{"compound": "SrMnP", "space_group": "P4/nmm", "system": "external pressure of 4.5 GPa", "method": "PBEsol+SOC", "magnetic moment per atom [Bohr magnetons per atom]": 0.5}
{"compound": "Fe3Ni5", "space_group": "R-3m", "system": "+0.8% biaxial strain in the (0001) plane", "method": "DFT (PBEsol)", "magnetic moment per atom [Bohr magnetons per atom]": 1.3}
{"compound": "KTiTe2", "space_group": "R3m", "system": "using the KZrTe2 cell parameters", "method": "DFT-LDA", "magnetic moment per atom [Bohr magnetons per atom]": 0.1}
{"compound": "Fe7Co2", "space_group": "P-3m1", "method": "optPBE-vdW", "magnetic moment per atom [Bohr magnetons per atom]": 2.3}